DFT results

Calculations on the reaction (Cp)* + O* → cyclo[CCHCHCHCH]* + OH* on Ru(10-11) with rev-vdW-DF2 (remark: not checked against measurements) yield a ΔrE for separately adsorbed species of 0.60 eV.